DFT results

| Crystal | Space group | Method | Result |
|---|---|---|---|
| ZnIr2Y4 | No. 166 | r²SCAN | unscreened plasma frequency 4.09 eV; RMS Fermi velocity 4.66 ×10⁵ m/s; ρλ 14.2 ×10⁻¹⁶ Ω m²; plasma frequency along the direction where it is lowest 4.01 eV; plasma frequency along the direction where it is highest 4.13 eV; product of bulk resistivity and mean free path (ρ0λ) along the optimal axis 14.0 ×10⁻¹⁶ Ω m² |
| W2Ta3 | No. 139 | r²SCAN | unscreened plasma frequency 6.99 eV; RMS Fermi velocity 6.09 ×10⁵ m/s; ρλ 6.62 ×10⁻¹⁶ Ω m²; plasma frequency along the direction where it is lowest 5.79 eV; plasma frequency along the direction where it is highest 7.51 eV; product of bulk resistivity and mean free path (ρ0λ) along the optimal axis 5.70 ×10⁻¹⁶ Ω m² |
| Ga5Ir3La2 | No. 72 | r²SCAN | unscreened plasma frequency 2.34 eV; RMS Fermi velocity 2.88 ×10⁵ m/s; ρλ 28.3 ×10⁻¹⁶ Ω m²; plasma frequency along the direction where it is lowest 1.93 eV; plasma frequency along the direction where it is highest 2.66 eV; product of bulk resistivity and mean free path (ρ0λ) along the optimal axis 22.1 ×10⁻¹⁶ Ω m² |
| CuRuSr2N | No. 123 | r²SCAN | unscreened plasma frequency 4.39 eV; RMS Fermi velocity 6.62 ×10⁵ m/s; ρλ 17.6 ×10⁻¹⁶ Ω m²; plasma frequency along the direction where it is lowest 2.32 eV; plasma frequency along the direction where it is highest 6.86 eV; product of bulk resistivity and mean free path (ρ0λ) along the optimal axis 7.44 ×10⁻¹⁶ Ω m² |
| Cu3Pd2Ca | No. 191 | r²SCAN | unscreened plasma frequency 5.28 eV; RMS Fermi velocity 7.46 ×10⁵ m/s; ρλ 13.7 ×10⁻¹⁶ Ω m²; plasma frequency along the direction where it is lowest 5.25 eV; plasma frequency along the direction where it is highest 5.33 eV; product of bulk resistivity and mean free path (ρ0λ) along the optimal axis 13.6 ×10⁻¹⁶ Ω m² |
| Ba6As3O2 | No. 139 | r2SCAN+rVV10 | unscreened plasma frequency 1.47 eV; RMS Fermi velocity 2.24 ×10⁵ m/s; ρλ 57.9 ×10⁻¹⁶ Ω m²; plasma frequency along the direction where it is lowest 0.51 eV; plasma frequency along the direction where it is highest 1.76 eV; product of bulk resistivity and mean free path (ρ0λ) along the optimal axis 40.9 ×10⁻¹⁶ Ω m² |
| InSc8S4 | No. 87 | r²SCAN | unscreened plasma frequency 1.99 eV; RMS Fermi velocity 3.04 ×10⁵ m/s; ρλ 42.1 ×10⁻¹⁶ Ω m²; plasma frequency along the direction where it is lowest 1.62 eV; plasma frequency along the direction where it is highest 2.57 eV; product of bulk resistivity and mean free path (ρ0λ) along the optimal axis 27.0 ×10⁻¹⁶ Ω m² |
| YScCuGa | F-43m | r²SCAN | unscreened plasma frequency 3.30 eV; RMS Fermi velocity 3.80 ×10⁵ m/s; ρλ 17.8 ×10⁻¹⁶ Ω m² |
| Al3Pt7 | No. 12 | r²SCAN | unscreened plasma frequency 3.35 eV; RMS Fermi velocity 4.09 ×10⁵ m/s; ρλ 19.8 ×10⁻¹⁶ Ω m²; plasma frequency along the direction where it is lowest 2.98 eV; plasma frequency along the direction where it is highest 3.91 eV; product of bulk resistivity and mean free path (ρ0λ) along the optimal axis 15.6 ×10⁻¹⁶ Ω m² |
| Sn2Al2Ba3 | No. 71 | r²SCAN | unscreened plasma frequency 1.95 eV; RMS Fermi velocity 3.86 ×10⁵ m/s; ρλ 52.2 ×10⁻¹⁶ Ω m²; plasma frequency along the direction where it is lowest 0.64 eV; plasma frequency along the direction where it is highest 2.59 eV; product of bulk resistivity and mean free path (ρ0λ) along the optimal axis 30.3 ×10⁻¹⁶ Ω m² |
| Mg4TaNb3N8 | R-3m | r²SCAN | unscreened plasma frequency 4.81 eV; RMS Fermi velocity 5.60 ×10⁵ m/s; ρλ 12.7 ×10⁻¹⁶ Ω m²; plasma frequency along the direction where it is lowest 2.50 eV; plasma frequency along the direction where it is highest 5.62 eV; product of bulk resistivity and mean free path (ρ0λ) along the optimal axis 9.38 ×10⁻¹⁶ Ω m² |
| NpCo2Rb2S4 | No. 12 | r²SCAN | unscreened plasma frequency 1.38 eV; RMS Fermi velocity 2.74 ×10⁵ m/s; ρλ 75.6 ×10⁻¹⁶ Ω m²; plasma frequency along the direction where it is lowest 0.11 eV; plasma frequency along the direction where it is highest 2.36 eV; product of bulk resistivity and mean free path (ρ0λ) along the optimal axis 26.0 ×10⁻¹⁶ Ω m² |
| GaPtRh | No. 62 | r²SCAN | unscreened plasma frequency 3.26 eV; RMS Fermi velocity 3.53 ×10⁵ m/s; ρλ 18.4 ×10⁻¹⁶ Ω m²; plasma frequency along the direction where it is lowest 2.69 eV; plasma frequency along the direction where it is highest 3.92 eV; product of bulk resistivity and mean free path (ρ0λ) along the optimal axis 14.5 ×10⁻¹⁶ Ω m² |
| Ga2Co6Zr3 | No. 229 | r²SCAN | unscreened plasma frequency 2.03 eV; RMS Fermi velocity 1.59 ×10⁵ m/s; ρλ 25.0 ×10⁻¹⁶ Ω m²; spin polarization P of the electric current 77 % |
| Nb2TaHfC4 | No. 10 | r²SCAN | unscreened plasma frequency 5.94 eV; RMS Fermi velocity 7.03 ×10⁵ m/s; ρλ 10.2 ×10⁻¹⁶ Ω m²; plasma frequency along the direction where it is lowest 5.67 eV; plasma frequency along the direction where it is highest 6.11 eV; product of bulk resistivity and mean free path (ρ0λ) along the optimal axis 9.61 ×10⁻¹⁶ Ω m² |
| Sn2Zn2Au3 | No. 12 | r²SCAN | unscreened plasma frequency 6.84 eV; RMS Fermi velocity 10.8 ×10⁵ m/s; ρλ 11.7 ×10⁻¹⁶ Ω m²; plasma frequency along the direction where it is lowest 5.73 eV; plasma frequency along the direction where it is highest 7.34 eV; product of bulk resistivity and mean free path (ρ0λ) along the optimal axis 10.4 ×10⁻¹⁶ Ω m² |
| Bi2RhSr | No. 129 | r2SCAN+rVV10 | unscreened plasma frequency 5.48 eV; RMS Fermi velocity 8.18 ×10⁵ m/s; ρλ 16.1 ×10⁻¹⁶ Ω m²; plasma frequency along the direction where it is lowest 1.17 eV; plasma frequency along the direction where it is highest 6.66 eV; product of bulk resistivity and mean free path (ρ0λ) along the optimal axis 11.1 ×10⁻¹⁶ Ω m² |
| BiPtSr | No. 62 | r2SCAN+rVV10 | unscreened plasma frequency 3.09 eV; RMS Fermi velocity 4.36 ×10⁵ m/s; ρλ 23.9 ×10⁻¹⁶ Ω m²; plasma frequency along the direction where it is lowest 2.51 eV; plasma frequency along the direction where it is highest 3.93 eV; product of bulk resistivity and mean free path (ρ0λ) along the optimal axis 14.9 ×10⁻¹⁶ Ω m² |
| Zn3AgSc2 | No. 25 | r²SCAN | unscreened plasma frequency 4.59 eV; RMS Fermi velocity 4.92 ×10⁵ m/s; ρλ 12.5 ×10⁻¹⁶ Ω m²; plasma frequency along the direction where it is lowest 3.56 eV; plasma frequency along the direction where it is highest 5.89 eV; product of bulk resistivity and mean free path (ρ0λ) along the optimal axis 8.22 ×10⁻¹⁶ Ω m² |
| SmNiGa2 | Cmmm | r²SCAN | unscreened plasma frequency 4.69 eV; RMS Fermi velocity 5.49 ×10⁵ m/s; ρλ 12.6 ×10⁻¹⁶ Ω m²; plasma frequency along the direction where it is lowest 2.34 eV; plasma frequency along the direction where it is highest 5.70 eV; product of bulk resistivity and mean free path (ρ0λ) along the optimal axis 8.35 ×10⁻¹⁶ Ω m² |
| LaPdCu2Ga2 | Cmmm | r²SCAN | unscreened plasma frequency 4.99 eV; RMS Fermi velocity 5.59 ×10⁵ m/s; ρλ 11.8 ×10⁻¹⁶ Ω m²; plasma frequency along the direction where it is lowest 4.03 eV; plasma frequency along the direction where it is highest 6.13 eV; product of bulk resistivity and mean free path (ρ0λ) along the optimal axis 8.49 ×10⁻¹⁶ Ω m² |
| Np2PdNaSe4 | No. 63 | r²SCAN | unscreened plasma frequency 1.54 eV; RMS Fermi velocity 2.30 ×10⁵ m/s; ρλ 52.7 ×10⁻¹⁶ Ω m²; plasma frequency along the direction where it is lowest 0.59 eV; plasma frequency along the direction where it is highest 2.39 eV; product of bulk resistivity and mean free path (ρ0λ) along the optimal axis 23.2 ×10⁻¹⁶ Ω m² |
| Hf2ZnGe4 | Cmcm | r²SCAN | unscreened plasma frequency 3.07 eV; RMS Fermi velocity 5.60 ×10⁵ m/s; ρλ 32.4 ×10⁻¹⁶ Ω m²; plasma frequency along the direction where it is lowest 1.54 eV; plasma frequency along the direction where it is highest 3.63 eV; product of bulk resistivity and mean free path (ρ0λ) along the optimal axis 24.0 ×10⁻¹⁶ Ω m² |
| CrCa2H6 | No. 225 | r²SCAN | unscreened plasma frequency 1.19 eV; RMS Fermi velocity 1.51 ×10⁵ m/s; ρλ 66.6 ×10⁻¹⁶ Ω m²; spin polarization P of the electric current -100 % |